Compound & Space group & Case & Method & net unpaired spin on all boron atoms combined [electrons] & net unpaired spin on all nitrogen atoms combined [electrons] & net unpaired spin on all nickel atoms combined [electrons] \\
\hline
BN & F-43m & Ni on B's site, charge 0, spin 3/2, about Td symmetry & HSE06 & 0.05 & 1.12 & 1.83 \\